Simulation summary

B4C [Cm], interstitial Mn | r²SCAN with HSE06 band edges (remark: a lower state may be missing) | maximum stable charge state, q_max: 2 e | minimum stable charge q_min: -2 e
zinc telluride, interstitial Pd atom | HSE06 (remark: a lower state may be missing; a further charge may be stable; this method missed its lab check) | maximum stable charge state, q_max: 1 e | minimum stable charge q_min: 0.00 e
Lu_Mo in free-standing monolayer 2H-MoS2 | dielectric-dependent range-separated hybrid r²SCAN (remark: a further charge may be stable) | highest thermodynamically stable charge state: 1 e | most negative thermodynamically stable charge: -2 e
antimonselite (antimony triselenide), Sn substituting for Se, substitutional on Wyckoff letter c (multiplicity 4), antimony coordination number 3, mean neighbour distance 2.87 Å | r²SCAN+rVV10 with HSE06 band edges (remark: a further charge may be stable) | maximum stable charge state, q_max: 4 e
cadmium telluride, interstitial Ti atom | DD-RSH-CAM (remark: a lower state may be missing; a charge may not be stable; a further charge may be stable; this method missed its lab check) | maximum stable charge state, q_max: 3 e
ordered ZnSe0.25S0.75 [P-43m, No. 215], Y substituting for Zn, chemically ordered alloy | HSE06 (remark: this method missed its lab check) | maximum stable charge state, q_max: 1 e | minimum stable charge q_min: 0.00 e
α-Ga2O3 [R-3c], Na on Ga's site | DD-RSH-CAM (remark: a further charge may be stable) | maximum stable charge state, q_max: 3 e
MgZnO2 [Pmc21], Re on Zn's site, an ordered alloy | r²SCAN with HSE06 band edges (remark: a charge may not be stable) | maximum stable charge state, q_max: 4 e